Simulation summary

At the DD-RSH-CAM level, a Sn-on-Al substitution (SnAl) in ordered In$_{0.25}$Al$_{0.75}$As (P-43m) (alloy with an ordered atomic arrangement) shows a distance from the Sn atom to its nearest neighbour, As (charge 0) of 2.68 Å, a displacement of the Sn atom from the lattice site (charge 0) of 0.05 Å, a distance from the Sn atom to its nearest neighbour, As (charge -1) of 2.63 Å and a displacement of the Sn atom from the lattice site (charge -1) of 1.29 Å.